Relaxed structures from a DFT study of a Si vacancy near the interface of nitrided SiO2 on the polar faces of 4H-SiC

They can include metastable forms and reference structures, such as a clean host or a free molecule. Learned potentials proposed many of the starting structures, and made any amorphous part.

A periodic cell (C83H3N13O62Si121, charge +2), relaxed in HSE06:
282
Lattice="11.0972 0 0 -0.4268 11.089 0 -0.4669 -0.38 26.8402" pbc="T T T"
C 7.974 0.716 0.572
C 2.014 2.076 0.742
C 3.267 7.304 0.718
C 0.185 7.959 0.699
C 10.113 2.954 0.83
C 6.321 6.526 0.771
C 1.197 5.073 0.902
N 8.359 8.803 0.925
N 5.388 9.582 0.903
N 10.528 10.987 0.938
N 4.986 1.394 0.969
N 7.077 3.621 1.011
N 4.173 4.297 1.018
N 9.229 5.837 1.046
N 2.43 10.267 0.985
Si 9.713 1.152 1.33
Si 5.009 7.866 1.295
Si 10.032 9.303 1.316
Si 7.088 10.025 1.272
Si 1.558 0.343 1.38
Si 6.664 1.917 1.373
Si 3.737 2.604 1.389
Si 0.748 3.345 1.445
Si 8.028 7.091 1.421
Si 1.97 8.566 1.353
Si 4.122 10.772 1.385
Si 8.757 4.15 1.45
Si 5.823 4.79 1.462
Si 2.926 5.529 1.454
Si -0.18 6.264 1.484
C 9.669 1.152 3.249
C 4.974 7.784 3.218
C 10.115 9.259 3.24
C 7.113 10.044 3.207
C 1.559 0.402 3.285
C 6.686 1.873 3.276
C 3.685 2.606 3.3
C 0.722 3.352 3.326
C 8.808 4.104 3.327
C 5.831 4.835 3.336
C 2.858 5.573 3.336
C -0.141 6.307 3.345
C 7.959 7.073 3.301
C 1.97 8.518 3.261
C 4.126 10.745 3.276
Si 6.261 0.152 3.889
Si 3.272 0.879 3.902
Si 0.285 1.628 3.906
Si 8.384 2.368 3.901
Si 5.393 3.098 3.929
Si 2.422 3.838 3.941
Si 10.522 4.581 3.924
Si 7.53 5.346 3.931
Si 4.564 6.076 3.918
Si 1.57 6.806 3.92
Si 9.668 7.561 3.914
Si 6.679 8.313 3.867
Si 3.694 9.016 3.872
Si 0.708 9.768 3.902
Si 8.821 10.501 3.855
C 6.266 0.145 5.793
C 3.288 0.872 5.798
C 0.289 1.64 5.841
C 8.388 2.367 5.8
C 5.376 3.092 5.844
C 10.507 4.606 5.82
C 7.519 5.343 5.816
C 4.557 6.071 5.808
C 1.568 6.812 5.816
C 9.667 7.571 5.806
C 6.677 8.296 5.78
C 3.701 9.01 5.784
C 0.725 9.788 5.828
C 8.825 10.497 5.765
C 2.401 3.837 5.872
Si 1.608 0.43 6.443
Si 9.666 1.12 6.386
Si 6.681 1.864 6.416
Si 0.664 3.385 6.411
Si 8.787 4.108 6.388
Si 5.815 4.827 6.43
Si 2.858 5.582 6.41
Si -0.154 6.345 6.393
Si 7.957 7.069 6.416
Si 4.982 7.79 6.416
Si 2.001 8.537 6.423
Si 10.111 9.292 6.419
Si 7.12 10.008 6.404
Si 4.143 10.725 6.408
Si 3.666 2.567 6.456
C 9.712 1.127 8.261
C 6.69 1.866 8.306
C 8.79 4.123 8.26
C 5.793 4.791 8.319
C 2.857 5.542 8.287
C -0.166 6.348 8.269
C 7.966 7.062 8.31
C 4.987 7.768 8.31
C 2.003 8.529 8.323
C 10.148 9.32 8.314
C 7.138 10.003 8.3
C 4.161 10.706 8.311
C 1.704 0.572 8.386
C 3.531 2.476 8.393
Si 10.005 2.866 8.82
Si 7.986 0.63 8.939
Si 7.1 3.592 8.938
Si 1.145 5.228 8.879
Si 9.242 5.831 8.927
Si 6.255 6.535 8.948
Si 8.425 8.794 8.943
Si -0.069 -0.043 8.972
Si 5.02 1.309 8.968
C 2.387 1.743 9.048
Si 4.089 4.281 8.989
Si 3.293 7.286 8.966
Si 0.292 8.061 8.958
Si 5.443 9.477 8.95
Si 2.489 10.218 8.988
C 2.139 1.99 10.503
C 10.123 2.833 10.642
C 1.177 5.09 10.695
C -0.089 -0.105 10.846
C 8.011 0.628 10.821
C 5.027 1.341 10.834
C 7.156 3.587 10.817
C 9.28 5.8 10.814
C 6.286 6.534 10.835
C 8.431 8.776 10.828
C 5.434 9.469 10.843
C 4.163 4.318 10.864
C 3.293 7.254 10.856
C 0.294 8.009 10.851
C 2.454 10.203 10.868
Si 0.786 3.292 11.019
Si 9.73 1.135 11.421
Si 6.73 1.864 11.445
Si 3.75 2.586 11.437
Si 8.887 4.065 11.409
Si 8 7.045 11.432
Si 1.612 0.358 11.484
Si 5.89 4.816 11.483
Si 2.865 5.528 11.487
Si -0.118 6.268 11.474
Si 5.003 7.738 11.5
Si 2 8.471 11.495
Si 10.129 9.267 11.481
Si 7.139 9.99 11.459
Si 4.17 10.703 11.48
C 0.817 3.255 12.751
C 9.754 1.161 13.303
C 6.712 1.87 13.3
C 3.711 2.581 13.329
C 8.942 4.026 13.306
C 8.021 7.044 13.286
C 7.132 9.996 13.334
C 5.934 4.814 13.382
C 2.842 5.479 13.402
C -0.098 6.222 13.402
C 4.989 7.703 13.409
C 1.989 8.46 13.363
C 10.133 9.296 13.375
C 4.165 10.69 13.351
C 1.626 0.395 13.45
Si 0.393 1.811 13.832
Si 2.245 3.706 13.828
Si -0.325 4.344 13.798
Si 8.436 2.344 13.91
Si 7.701 5.313 13.906
Si 9.699 7.561 13.949
Si 3.704 8.96 13.931
Si 8.825 10.542 13.938
Si 6.282 0.149 13.951
Si 3.364 0.866 13.992
Si 5.449 3.111 13.982
Si 4.575 5.941 14.048
Si 6.723 8.248 13.968
Si 1.588 6.709 14.082
Si 0.741 9.716 14.06
C 0.759 3.281 15.08
H 6.736 8.244 15.446
O 8.42 2.189 15.54
O 8.011 5.418 15.506
O 3.499 8.924 15.543
O 3.66 0.962 15.605
N 9.533 7.754 15.65
O 8.574 10.748 15.56
N 6.324 0.415 15.679
N 5.379 3.095 15.73
O 4.552 5.653 15.674
N 1.651 6.776 15.846
N 0.755 9.41 15.792
Si 7.946 0.761 16.191
H 0.717 3.274 16.166
Si 5.071 1.46 16.289
Si 2.145 8.42 16.288
Si 9.027 6.291 16.421
Si 5.024 4.487 16.732
O 10.401 5.42 16.67
Si -0.601 8.763 16.689
Si 0.636 6.238 17.181
O 6.142 5.179 17.68
O 8.246 6.746 17.723
O 0.05 7.668 17.698
O 7.932 0.88 17.762
O 3.938 3.918 17.825
O 2.594 8.413 17.808
O 9.803 9.686 17.811
O 4.914 1.516 17.895
Si 6.898 6.344 18.512
O 1.17 5.647 18.609
O 5.992 7.674 18.676
O 0.285 0.648 18.822
Si 4 2.576 18.754
O 2.52 1.971 18.936
Si 10.025 10.463 19.215
Si 7.631 0.372 19.264
Si 2.477 8.847 19.349
O 6.031 10.338 19.282
O 2.075 10.41 19.355
Si 1.728 0.73 19.56
Si 5.55 8.837 19.72
O 8.574 10.803 19.755
O 7.459 5.802 19.913
Si 0.692 6.369 20.032
O 3.96 8.763 19.96
O 7.428 1.71 20.136
O 10.154 6.198 20.119
O 1.436 7.83 20.072
O 4.612 2.78 20.221
O -0.37 9.82 20.564
Si 8.814 5.502 20.748
O 8.928 3.876 20.849
O 6.231 8.474 21.128
O 1.435 0.863 21.158
Si 7.917 2.7 21.333
O 1.199 5.671 21.406
Si 5.122 2.612 21.745
Si 0.213 10.69 21.829
O 6.542 3.379 21.878
O 5.43 1.077 22.177
O 8.562 6.104 22.218
O 7.617 10.426 22.166
O 8.635 1.844 22.509
Si 6.617 9.213 22.493
O 10.531 0.078 22.767
O 3.993 3.129 22.762
O 1.254 9.931 22.815
Si 8.975 0.341 23.004
Si 1.296 5.781 23.009
O 5.332 9.814 23.257
O 7.344 8.154 23.425
Si 5.283 0.232 23.546
O 1.834 4.368 23.544
Si 7.727 6.603 23.483
O 2.346 6.914 23.476
O 6.388 5.715 23.694
O -0.088 6.12 23.763
O 3.728 0.207 23.902
Si 3.187 3.668 24.04
Si 2.027 10.364 24.174
O 8.629 0.033 24.578
O 4.573 7.325 24.747
O 6.138 0.862 24.798
O 4.189 4.69 24.796
Si 5.285 5.87 24.848
O 8.633 6.539 24.803
Si 2.976 7.529 24.817
O 2.534 9.056 24.956
O 2.646 2.552 25.088
Si 10.118 6.061 25.105
O 1.51 0.148 25.152
O -0.057 2.181 25.247
O 8.263 2.379 25.384
Si 7.6 0.875 25.513
O 9.972 4.489 25.513
Si 1.424 1.67 25.689
Si 9.726 2.927 25.842
O 6.102 5.86 26.242
O 2.511 6.722 26.163
O -0.318 7.152 26.155
H 0.771 4.698 26.652

A periodic cell (C83H3N13O62Si121, charge +1, net moment 1 μB), relaxed in HSE06:
282
Lattice="11.0972 0 0 -0.4268 11.089 0 -0.4669 -0.38 26.8402" pbc="T T T"
C 7.974 0.716 0.574
C 2.014 2.076 0.745
C 3.267 7.304 0.721
C 0.185 7.959 0.702
C 10.113 2.954 0.832
C 6.32 6.528 0.774
C 1.196 5.073 0.902
N 8.359 8.802 0.924
N 5.387 9.582 0.904
N 10.528 10.987 0.938
N 4.986 1.395 0.97
N 7.076 3.622 1.009
N 4.173 4.297 1.018
N 9.229 5.837 1.043
N 2.429 10.267 0.985
Si 9.715 1.151 1.339
Si 5.008 7.867 1.305
Si 10.032 9.304 1.323
Si 7.087 10.024 1.28
Si 1.559 0.343 1.391
Si 6.663 1.917 1.379
Si 3.738 2.605 1.401
Si 8.028 7.091 1.425
Si 1.971 8.566 1.359
Si 4.121 10.773 1.395
Si 0.748 3.345 1.453
Si 8.757 4.151 1.456
Si 5.822 4.789 1.467
Si 2.926 5.528 1.461
Si -0.181 6.264 1.49
C 4.974 7.784 3.221
C 10.115 9.259 3.24
C 7.113 10.045 3.208
C 1.559 0.402 3.289
C 9.67 1.153 3.251
C 6.686 1.873 3.276
C 3.684 2.607 3.304
C 0.722 3.352 3.327
C 8.809 4.104 3.327
C 5.831 4.835 3.336
C 2.857 5.572 3.337
C -0.141 6.306 3.345
C 7.959 7.073 3.301
C 1.97 8.517 3.261
C 4.124 10.746 3.28
Si 6.261 0.153 3.896
Si 3.271 0.881 3.919
Si 0.286 1.63 3.92
Si 8.384 2.368 3.907
Si 5.394 3.098 3.937
Si 10.523 4.58 3.933
Si 7.53 5.346 3.936
Si 4.563 6.075 3.925
Si 1.57 6.806 3.926
Si 9.668 7.561 3.919
Si 6.679 8.314 3.873
Si 3.693 9.017 3.88
Si 0.709 9.767 3.91
Si 8.822 10.502 3.861
Si 2.42 3.837 3.955
C 6.267 0.146 5.794
C 3.285 0.875 5.807
C 0.29 1.641 5.843
C 8.39 2.367 5.799
C 5.382 3.093 5.842
C 10.507 4.605 5.82
C 7.519 5.344 5.815
C 4.556 6.07 5.81
C 1.567 6.81 5.815
C 9.667 7.57 5.805
C 6.677 8.296 5.781
C 3.7 9.01 5.786
C 0.725 9.782 5.825
C 8.825 10.497 5.766
C 2.398 3.836 5.876
Si 9.67 1.121 6.392
Si 6.684 1.864 6.426
Si 0.661 3.385 6.446
Si 8.789 4.108 6.393
Si 5.817 4.825 6.434
Si 2.856 5.578 6.417
Si -0.154 6.343 6.396
Si 7.957 7.069 6.42
Si 4.981 7.79 6.422
Si 2.001 8.533 6.433
Si 10.113 9.29 6.423
Si 7.12 10.009 6.409
Si 4.14 10.728 6.42
Si 1.602 0.423 6.466
Si 3.672 2.574 6.48
C 9.714 1.126 8.263
C 6.706 1.858 8.31
C 8.791 4.123 8.26
C 5.798 4.792 8.319
C 2.858 5.54 8.289
C -0.166 6.347 8.27
C 7.967 7.061 8.311
C 4.989 7.766 8.312
C 2.012 8.514 8.326
C 10.148 9.314 8.313
C 7.141 10.001 8.301
C 4.165 10.703 8.312
C 1.706 0.512 8.378
C 3.594 2.476 8.387
Si 10.013 2.867 8.816
Si 7.992 0.632 8.935
Si 7.101 3.586 8.935
Si 1.147 5.226 8.88
Si 9.243 5.83 8.926
Si 6.255 6.532 8.947
Si 8.428 8.794 8.941
Si 5.438 9.481 8.948
Si -0.05 -0.039 8.955
Si 5.006 1.328 8.954
C 2.393 1.738 9.045
Si 4.087 4.261 8.972
Si 3.291 7.28 8.963
Si 0.299 8.061 8.955
Si 2.47 10.233 8.971
C 2.118 2.011 10.523
C 10.117 2.84 10.641
C 1.17 5.096 10.697
C -0.083 -0.098 10.839
C 8.012 0.628 10.82
C 5.025 1.34 10.833
C 7.153 3.587 10.816
C 9.278 5.802 10.813
C 6.285 6.533 10.834
C 0.295 8.013 10.85
C 8.433 8.777 10.827
C 5.436 9.469 10.843
C 4.157 4.311 10.858
C 3.293 7.254 10.856
C 2.455 10.205 10.866
Si 0.794 3.283 11.017
Si 9.734 1.138 11.41
Si 6.723 1.862 11.437
Si 3.732 2.572 11.431
Si 8.884 4.064 11.403
Si 7.999 7.046 11.427
Si 1.627 0.377 11.475
Si 5.881 4.811 11.474
Si 2.864 5.525 11.477
Si -0.118 6.271 11.468
Si 5.002 7.739 11.493
Si 2.002 8.479 11.488
Si 10.134 9.277 11.472
Si 7.139 9.992 11.452
Si 4.166 10.707 11.469
C 0.805 3.267 12.754
C 9.753 1.165 13.299
C 6.71 1.872 13.298
C 3.711 2.585 13.335
C 8.938 4.03 13.306
C 8.019 7.046 13.284
C 7.132 9.998 13.332
C 4.164 10.692 13.35
C 5.93 4.815 13.379
C 2.84 5.482 13.399
C -0.102 6.227 13.402
C 4.988 7.704 13.407
C 1.988 8.463 13.362
C 10.133 9.3 13.372
C 1.623 0.398 13.458
Si 0.392 1.816 13.828
Si 2.241 3.708 13.824
Si -0.328 4.347 13.797
Si 6.28 0.15 13.943
Si 8.435 2.347 13.901
Si 7.697 5.314 13.899
Si 9.699 7.565 13.94
Si 3.704 8.964 13.926
Si 8.826 10.547 13.93
Si 3.361 0.869 13.99
Si 5.445 3.111 13.976
Si 4.572 5.942 14.04
Si 6.721 8.25 13.961
Si 1.585 6.711 14.072
Si 0.741 9.723 14.054
C 0.755 3.286 15.084
H 6.737 8.245 15.44
O 8.42 2.192 15.537
O 8.004 5.423 15.504
O 3.5 8.921 15.542
O 3.662 0.961 15.608
N 9.533 7.756 15.648
O 8.577 10.75 15.557
N 6.326 0.414 15.678
N 5.383 3.096 15.731
O 4.552 5.655 15.672
N 1.646 6.776 15.844
N 0.754 9.412 15.793
Si 7.948 0.763 16.179
H 0.716 3.277 16.17
Si 5.074 1.461 16.282
Si 2.144 8.419 16.278
Si 9.021 6.295 16.413
Si 5.023 4.486 16.722
O 10.392 5.423 16.678
Si -0.601 8.763 16.683
Si 0.631 6.241 17.174
O 6.136 5.178 17.683
O 8.241 6.75 17.719
O 0.046 7.67 17.701
O 7.937 0.881 17.755
O 3.938 3.92 17.824
O 2.592 8.412 17.803
O 9.802 9.685 17.811
O 4.918 1.515 17.893
Si 6.895 6.345 18.504
O 1.166 5.65 18.607
Si 4.002 2.575 18.745
O 5.987 7.675 18.676
O 0.28 0.652 18.823
O 2.52 1.971 18.931
Si 10.022 10.463 19.21
Si 7.631 0.374 19.252
Si 2.474 8.847 19.34
O 6.03 10.34 19.277
O 2.07 10.41 19.353
Si 1.726 0.732 19.554
Si 5.546 8.841 19.714
O 8.571 10.805 19.754
O 7.455 5.806 19.91
Si 0.688 6.372 20.026
O 3.957 8.769 19.956
O 7.425 1.71 20.13
O 10.15 6.202 20.119
O 1.435 7.833 20.072
O 4.606 2.775 20.219
O -0.373 9.825 20.563
Si 8.809 5.503 20.743
O 8.923 3.876 20.843
O 6.226 8.48 21.125
O 1.435 0.867 21.154
Si 7.912 2.7 21.326
O 1.193 5.676 21.403
Si 5.118 2.61 21.741
Si 0.212 10.697 21.826
O 6.538 3.38 21.87
O 5.432 1.078 22.177
O 8.558 6.099 22.215
O 7.62 10.425 22.165
O 8.629 1.845 22.504
Si 6.618 9.213 22.49
O 10.53 0.087 22.764
O 3.991 3.127 22.76
O 1.252 9.937 22.812
Si 8.973 0.344 23.005
Si 1.291 5.782 23.007
O 5.335 9.816 23.257
O 7.343 8.151 23.418
Si 5.286 0.235 23.548
O 1.834 4.369 23.535
Si 7.726 6.6 23.483
O 2.337 6.917 23.476
O 6.388 5.713 23.694
O -0.093 6.117 23.763
O 3.729 0.209 23.898
Si 3.184 3.668 24.039
Si 2.026 10.368 24.174
O 8.626 0.033 24.576
O 4.57 7.326 24.727
O 6.14 0.863 24.797
O 4.187 4.691 24.79
Si 5.282 5.872 24.848
O 8.633 6.54 24.801
Si 2.974 7.53 24.816
O 2.534 9.058 24.949
O 1.51 0.152 25.148
O 2.642 2.553 25.083
Si 10.117 6.06 25.111
O -0.057 2.181 25.248
O 8.266 2.376 25.382
Si 7.601 0.874 25.522
O 9.969 4.486 25.508
Si 1.423 1.672 25.698
Si 9.726 2.926 25.85
O 6.095 5.869 26.241
O 2.518 6.724 26.162
O -0.318 7.152 26.154
H 0.773 4.698 26.653

A periodic cell (C83H3N13O62Si121, charge +1, net moment 1 μB), relaxed in HSE06:
282
Lattice="11.0972 0 0 -0.4268 11.089 0 -0.4669 -0.38 26.8402" pbc="T T T"
C 7.975 0.715 0.574
C 2.015 2.076 0.746
C 3.268 7.304 0.722
C 0.186 7.959 0.703
C 10.114 2.954 0.833
C 6.32 6.527 0.774
C 1.197 5.072 0.903
N 8.36 8.802 0.925
N 5.388 9.581 0.905
N 10.529 10.987 0.939
N 4.986 1.394 0.971
N 7.077 3.621 1.01
N 4.173 4.297 1.018
N 9.23 5.837 1.044
N 2.43 10.266 0.986
Si 9.715 1.15 1.339
Si 5.009 7.866 1.306
Si 10.032 9.303 1.323
Si 7.088 10.023 1.28
Si 1.559 0.342 1.392
Si 6.664 1.917 1.38
Si 3.739 2.604 1.401
Si 8.029 7.091 1.426
Si 1.971 8.566 1.36
Si 4.121 10.772 1.395
Si 0.749 3.345 1.454
Si 8.757 4.15 1.457
Si 5.823 4.789 1.468
Si 2.926 5.527 1.462
Si -0.18 6.264 1.49
C 4.975 7.783 3.221
C 10.115 9.258 3.241
C 7.114 10.044 3.209
C 1.56 0.402 3.29
C 9.671 1.152 3.251
C 6.687 1.872 3.276
C 3.685 2.606 3.304
C 0.723 3.351 3.328
C 8.809 4.104 3.328
C 5.832 4.835 3.337
C 2.858 5.571 3.338
C -0.14 6.306 3.346
C 7.959 7.072 3.302
C 1.971 8.516 3.262
C 4.125 10.746 3.281
Si 6.261 0.152 3.897
Si 3.272 0.88 3.919
Si 0.286 1.629 3.92
Si 8.385 2.367 3.907
Si 5.395 3.097 3.938
Si 10.524 4.579 3.934
Si 7.531 5.345 3.937
Si 4.564 6.075 3.925
Si 1.571 6.805 3.927
Si 9.669 7.56 3.919
Si 6.68 8.313 3.873
Si 3.694 9.017 3.881
Si 0.71 9.766 3.91
Si 8.822 10.501 3.862
Si 2.421 3.836 3.956
C 6.267 0.145 5.795
C 3.286 0.875 5.807
C 0.291 1.641 5.843
C 8.391 2.366 5.8
C 5.383 3.092 5.842
C 10.508 4.604 5.821
C 7.52 5.343 5.816
C 4.557 6.069 5.811
C 1.568 6.809 5.816
C 9.668 7.569 5.806
C 6.678 8.296 5.781
C 3.701 9.009 5.786
C 0.725 9.781 5.826
C 8.826 10.496 5.766
C 2.398 3.835 5.876
Si 9.671 1.12 6.393
Si 6.685 1.863 6.427
Si 0.662 3.384 6.447
Si 8.789 4.108 6.393
Si 5.818 4.824 6.435
Si 2.857 5.577 6.417
Si -0.154 6.342 6.397
Si 7.958 7.068 6.42
Si 4.982 7.789 6.422
Si 2.002 8.533 6.434
Si 10.114 9.289 6.424
Si 7.121 10.008 6.41
Si 4.141 10.727 6.421
Si 1.603 0.422 6.467
Si 3.673 2.573 6.481
C 9.714 1.125 8.263
C 6.707 1.857 8.31
C 8.792 4.123 8.261
C 5.799 4.791 8.32
C 2.86 5.539 8.29
C -0.165 6.346 8.271
C 7.968 7.061 8.311
C 4.99 7.765 8.312
C 2.013 8.513 8.327
C 10.149 9.314 8.314
C 7.141 10.001 8.302
C 4.166 10.702 8.312
C 1.707 0.511 8.379
C 3.595 2.475 8.388
Si 10.014 2.866 8.817
Si 7.993 0.632 8.936
Si 7.102 3.585 8.936
Si 1.148 5.226 8.881
Si 9.244 5.83 8.926
Si 6.256 6.531 8.947
Si 8.429 8.793 8.942
Si 5.439 9.481 8.949
Si -0.05 -0.04 8.955
Si 5.007 1.327 8.954
C 2.393 1.738 9.045
Si 4.088 4.261 8.972
Si 3.292 7.28 8.963
Si 0.3 8.06 8.955
Si 2.471 10.232 8.972
C 2.118 2.011 10.524
C 10.118 2.84 10.642
C 1.171 5.095 10.698
C -0.082 -0.099 10.839
C 8.013 0.628 10.821
C 5.025 1.34 10.833
C 7.154 3.587 10.816
C 9.279 5.802 10.813
C 6.286 6.532 10.834
C 8.433 8.776 10.828
C 5.436 9.468 10.844
C 4.158 4.311 10.859
C 3.293 7.253 10.856
C 0.295 8.012 10.85
C 2.455 10.204 10.866
Si 0.795 3.283 11.017
Si 9.735 1.137 11.41
Si 6.724 1.861 11.438
Si 3.733 2.571 11.432
Si 8.885 4.063 11.403
Si 8 7.046 11.427
Si 1.628 0.376 11.476
Si 5.882 4.81 11.474
Si 2.865 5.524 11.477
Si -0.117 6.271 11.469
Si 5.003 7.738 11.494
Si 2.003 8.479 11.488
Si 10.135 9.276 11.472
Si 7.14 9.992 11.453
Si 4.167 10.706 11.469
C 0.805 3.267 12.755
C 9.754 1.165 13.299
C 6.711 1.871 13.298
C 3.712 2.584 13.335
C 8.938 4.03 13.306
C 8.02 7.045 13.284
C 7.133 9.998 13.332
C 4.164 10.691 13.35
C 5.931 4.814 13.379
C 2.84 5.481 13.4
C -0.101 6.227 13.402
C 4.989 7.704 13.407
C 1.989 8.462 13.363
C 10.134 9.3 13.372
C 1.624 0.397 13.458
Si 0.393 1.816 13.829
Si 2.242 3.707 13.825
Si -0.328 4.346 13.798
Si 6.281 0.15 13.943
Si 8.436 2.346 13.902
Si 7.698 5.314 13.899
Si 9.7 7.565 13.941
Si 3.704 8.963 13.926
Si 8.827 10.546 13.93
Si 3.362 0.869 13.99
Si 5.446 3.111 13.976
Si 4.572 5.941 14.041
Si 6.722 8.249 13.962
Si 1.586 6.71 14.073
Si 0.742 9.723 14.055
C 0.756 3.285 15.085
H 6.737 8.244 15.441
O 8.421 2.191 15.537
O 8.004 5.422 15.505
O 3.501 8.92 15.543
O 3.662 0.961 15.609
N 9.534 7.755 15.648
O 8.578 10.749 15.557
N 6.327 0.414 15.678
N 5.384 3.095 15.731
O 4.553 5.655 15.673
N 1.647 6.775 15.845
N 0.755 9.411 15.794
Si 7.948 0.762 16.179
H 0.717 3.276 16.171
Si 5.074 1.46 16.282
Si 2.145 8.418 16.278
Si 9.022 6.295 16.413
Si 5.024 4.485 16.723
O 10.392 5.422 16.679
Si -0.6 8.762 16.683
Si 0.631 6.24 17.175
O 6.137 5.178 17.683
O 8.242 6.749 17.72
O 0.047 7.668 17.701
O 7.938 0.88 17.755
O 3.939 3.919 17.824
O 2.592 8.41 17.803
O 9.803 9.684 17.812
O 4.918 1.515 17.893
Si 6.895 6.345 18.504
O 1.166 5.649 18.608
Si 4.001 2.574 18.744
O 5.988 7.675 18.676
O 0.28 0.651 18.823
O 2.52 1.97 18.928
Si 10.022 10.463 19.211
Si 7.63 0.373 19.252
Si 2.473 8.846 19.34
O 6.03 10.339 19.277
O 2.069 10.409 19.352
Si 1.726 0.731 19.553
Si 5.546 8.84 19.714
O 8.57 10.803 19.754
O 7.455 5.806 19.91
Si 0.688 6.371 20.027
O 3.957 8.768 19.956
O 7.424 1.709 20.13
O 10.15 6.2 20.12
O 1.435 7.832 20.072
O 4.604 2.774 20.219
O -0.373 9.826 20.564
Si 8.809 5.502 20.743
O 8.922 3.875 20.843
O 6.226 8.48 21.125
O 1.437 0.867 21.153
Si 7.911 2.699 21.326
O 1.193 5.675 21.404
Si 5.117 2.61 21.741
Si 0.213 10.698 21.827
O 6.537 3.38 21.869
O 5.431 1.077 22.178
O 8.558 6.097 22.216
O 7.624 10.423 22.166
O 8.626 1.844 22.505
Si 6.619 9.213 22.49
O 10.531 0.091 22.763
O 3.99 3.127 22.761
O 1.252 9.938 22.813
Si 8.974 0.344 23.005
Si 1.291 5.782 23.008
O 5.337 9.817 23.258
O 7.343 8.149 23.418
Si 5.286 0.234 23.549
O 1.833 4.368 23.537
Si 7.726 6.598 23.484
O 2.338 6.916 23.477
O 6.387 5.712 23.695
O -0.094 6.117 23.763
O 3.731 0.207 23.901
Si 3.184 3.668 24.039
Si 2.027 10.368 24.175
O 8.627 0.034 24.576
O 4.57 7.325 24.728
O 6.141 0.863 24.798
O 4.187 4.691 24.79
Si 5.282 5.872 24.848
O 8.633 6.538 24.802
Si 2.974 7.529 24.817
O 2.533 9.057 24.95
O 1.511 0.152 25.15
O 2.643 2.552 25.084
Si 10.117 6.059 25.111
O -0.056 2.181 25.249
O 8.267 2.376 25.383
Si 7.602 0.874 25.522
O 9.97 4.486 25.509
Si 1.423 1.671 25.699
Si 9.727 2.926 25.851
O 6.095 5.868 26.241
O 2.518 6.723 26.163
O -0.318 7.152 26.154
H 0.773 4.697 26.654
